Calculations on Co_i in cubic scandia with r²SCAN yield a Bader charge of the Co atom in charge state -3 of -0.42 e.

With r²SCAN, we obtain for Co_Al in ordered Ga0.875Al0.125As [F-43m] (ordered phase of the alloy) a Bader charge of the Co atom in charge state 0 of 0.49 e and a Bader charge of the Co atom in charge state -1 of 0.53 e.